Simulation summary

r²SCAN gives amorphous ZnO-Ga2O3-In2O3 (26.1 mol% Ga2O3 and 4.6 mol% In2O3, balance ZnO) (remark: a learned potential made the glass) a static dielectric constant of 13.5.
r²SCAN predicts that amorphous Ta55Si32La13 oxide (remark: a learned potential made the glass) has a static dielectric constant of 13.5.
r2SCAN with HSE06's shift gives amorphous HfO2-SiO2-ZrO2 (molar ratio 71:24:5) (remark: a learned potential made the glass) a calculated Tauc optical gap of 5.65 eV and a n (λ = 633 nm) of 1.943.
r2SCAN+rVV10 gives amorphous H6N23Si71 (mass density 2.285 g cm⁻³) (remark: a learned potential made the glass) an elastic modulus (E) of 124 GPa, an average number of nearest neighbors per atom of 3.71, a mean bond length ⟨d⟩ of 2.140 Å, a formation energy of -0.209 eV atom⁻¹ and a pressure (p) of -3.8 GPa.